First-principles data

Crystal & Symmetry & Case & Theory & Remark & Formation energy [eV] \\
\hline
MoNiB2 & P21/m & neutral C interstitial, 32-atom cell, from the pure elements & r²SCAN & - & 3.44 \\
ScInN2 & C2/c & neutral N vacancy (next to 4 In and 2 Sc), 32-atom cell, from the pure elements & r2SCAN+D3(BJ)-ATM & - & 2.82 \\
cubic TiSiO4 & F-43m, #216 & neutral H in an interstitial position (H_i), 24-atom simulation cell, with respect to the elemental phases & BEEF-vdW & - & 2.32 \\
tetragonal Sc2Pd8Te & P4/mmm, #123 & neutral H in an interstitial position (H_i), 33-atom simulation cell, with respect to the elemental phases & PBEsol & - & -0.07 \\
monoclinic In4Al4As5Sb3 & Cm, #8 & neutral Sb vacancy (V_Sb) (next to 1 Al and 3 In), 32-atom simulation cell, with respect to the elemental phases & r2SCAN+D4+SOC & doubtful: it includes the strain energy of another functional's geometry & 2.42 \\
rhombohedral SrIrCuZn & R3m, #160 & neutral Sr vacancy (V_Sr), 32-atom simulation cell, with respect to the elemental phases & r²SCAN & - & 3.22 \\
rhombohedral BaCaBiBr & R-3m, #166 & neutral Br vacancy (V_Br), 32-atom simulation cell, with respect to the elemental phases & PBEsol & - & 3.93 \\
rhombohedral MgCd5Te6 & R3, #146 & neutral Cd vacancy (V_Cd) (site 3 of 3), 24-atom simulation cell, with respect to the elemental phases & HSE06 & doubtful: it includes the strain energy of another functional's geometry & 3.65 \\
rhombohedral Lu6RuO12 & R-3, #148 & neutral Li in an interstitial position (Li_i), 38-atom simulation cell, with respect to the elemental phases & AM05 & doubtful: it includes the strain energy of another functional's geometry & -2.32 \\
monoclinic Ga7P4AsSb2 & Cm, #8 & neutral Ga vacancy (V_Ga) (site 2 of 7), 28-atom simulation cell, with respect to the elemental phases & r2SCAN+SOC & doubtful: it includes the strain energy of another functional's geometry & 3.94 \\
tetragonal WCoGe2Si2 & P4/mmm, #123 & neutral antisite W on the Ge sublattice (W_Ge), 24-atom simulation cell, with respect to the elemental phases & r²SCAN & - & 1.14 \\
monoclinic Al2S3 & C2/m, #12 & neutral antisite Al on the S sublattice (Al_S) (site 3 of 3), 60-atom cell, Al-rich growth conditions & vdW-DF2 & doubtful: it includes the strain energy of another functional's geometry & 1.75 \\
cubic Cd6SnO8 & Fm-3m, #225 & neutral O vacancy (V_O) (5-fold site), 30-atom simulation cell, with respect to the elemental phases & MACE-MPA-0 (machine-learned potential) & - & 3.64 \\
orthorhombic Cr2TiO4 & Fddd, #70 & neutral antisite Cr on the Ti sublattice (Cr_Ti), 28-atom simulation cell, with respect to the elemental phases & r2SCAN+rVV10 & doubtful: it relaxed to a cell whose proportions differ from the given one's by over 8% & 3.70 \\
Ni & Fm-3m & neutral Ni interstitial, 27-atom cell, from the pure elements & MACE-MPA-0 (machine-learned potential) & - & 5.30 \\
tetragonal Mg2VRh5B2 & P4/mbm, #127 & neutral Mg vacancy (Vac_Mg), 40-atom simulation cell, with respect to the elemental phases & PBEsol & - & 2.90 \\
LiAlSi & F-43m & neutral Al vacancy, 48-atom cell, from the pure elements & PBEsol & - & 2.71 \\
orthorhombic MgSn2O3 & Pmmn, #59 & neutral O vacancy (V_O) (2-fold site), 24-atom simulation cell, with respect to the elemental phases & HSE06+D3(BJ) & doubtful: it includes the strain energy of another functional's geometry & 5.18 \\
orthorhombic La5IrGa2 & Pbam, #55 & neutral La vacancy (V_La) (next to 1 Ir), 32-atom simulation cell, with respect to the elemental phases & PET-MAD-S 1.6 (machine-learned potential) & - & 2.75 \\
In7As6Sb & P1 & neutral In vacancy (site 6 of 7), 28-atom cell, from the pure elements & PBEsol & - & 2.51 \\
tetragonal In4P2AsSb & P-4m2, #115 & neutral antisite P on the Sb sublattice (P_Sb), 32-atom simulation cell, with respect to the elemental phases & PBEsol & - & -0.37 \\
triclinic SiGe & P1, #1 & neutral Si vacancy (V_Si) (site 1 of 7), 28-atom cell, Ge-rich growth conditions & mBEEF & doubtful: it includes the strain energy of another functional's geometry & 3.56 \\
Sb3Se4 & R-3m & neutral Se vacancy (6-fold site), 49-atom cell, Se-rich & rVV10 & - & -0.35 \\
orthorhombic Sc2CrSbO8 & Cmmm, #65 & neutral Sc vacancy (V_Sc), 24-atom simulation cell, with respect to the elemental phases & LDA & doubtful: it includes the strain energy of another functional's geometry & 12.80 \\